crystal, system, method, remark, segregation energy referenced to the identical defect in bulk IrAl (negative values favor segregation) [eV]
diffusion of the Al self-interstitial along the coincidence interface of IrAl(110) with O-terminated α-quartz SiO2(0001), "commensurate 10:6 interface supercell, rotated 0°, SiO2 strained 1.4%/-0.6%", r2SCAN, this method missed its lab check; an idealized interface, -10.54